| formula | case | theory | remark | CBM depth below vacuum [eV] |
|---|---|---|---|---|
| tungsten telluride | 2D sheet | hybrid DFT (HSE06) | doubtful: the step to a band edge, which was taken from another method's bands, may not hold here | 3.40 |
| Bi2SeTe2 | 2D sheet, bilayer, 0° twist, Te atop Se | PBE+D3 | - | 4.57 |
| ScSbTe3 | 2D sheet, bilayer, 180° twist, Te on top of Te | r2SCAN+D3(BJ) | doubtful | 3.45 |
| platinum(IV) selenide | 2D sheet, 2L, parallel orientation, Se eclipsing Se | PBE+D3(BJ) | - | 4.48 |
| BiSbTe3 | sheet, two layers, parallel, Te over a deeper Te | PBE+D3(BJ) | doubtful | 4.30 |
| lead dibromide | 2D sheet | rev-vdW-DF2 | - | 4.40 |
| WS2 | sheet, two layers, turned 180°, S over S | DFT (PBE) | - | 3.64 |
| PtSSe | 2D sheet, 2L, parallel orientation, Se eclipsing Se | DFT (PBE) | doubtful | 5.39 |
| InS | sheet | HSE06@PBE | - | 4.23 |
| molybdenum(IV) telluride | 2D sheet, bilayer, one layer rotated by 180°, Te directly above Mo | DFT (PBEsol) | - | 2.95 |
| BiSbSe2Te | 2D sheet, bilayer, one layer rotated by 180°, Se directly above Te | r2SCAN+D3(BJ) | doubtful | 4.55 |
| PtSeTe | 2D sheet, bilayer, one layer rotated by 180°, Te directly above Se | DFT (PBE) | doubtful | 5.13 |
| gallium(II) selenide | 2D sheet | hybrid DFT (HSE06) | - | 3.42 |
| WSTe | 2D sheet, bilayer, 0° twist, S atop W | DFT (r2SCAN) | doubtful | 3.08 |
| Sb2SeTe2 | 2D sheet, bilayer, one layer rotated by 180°, Te directly above Se | PBE+D3 | doubtful | 4.95 |
| gallium(II) telluride | 2D sheet, bilayer, one layer rotated by 180°, Te directly above Ga | PBE+D3(BJ) | - | 4.06 |